crystal & space group & case & theory & calculated direct gap Eg,dir [eV] \\
\hline
CsHgBrI2 & P21/m & (010) surface, 10.1 Å film & PBEsol & 2.130 \\